| Formula | Symmetry | Case | Theory | Remark | Work function [eV] |
|---|---|---|---|---|---|
| titanium iridium oxide (Ti3IrO) | Cmcm, #63 | (110) slab, 5.7 Å film | r2SCAN+rVV10 | doubtful: the cells may differ in a second way, such as a distortion that only some of them made, so their differences needn't come from the stated change | 3.04 |
| Ti3Te | Pm-3m | (111) surface, 7.1 Å film | mBEEF | - | 3.83 |
| Mo4Cr3 intermetallic | I4/mmm, #139 | (100) slab, 7.5 Å film | HISS | - | 3.84 |
| HfZrGa2 intermetallic | I-4m2, #119 | (100) slab, 9.6 Å film | DFT-PBEsol | - | 3.94 |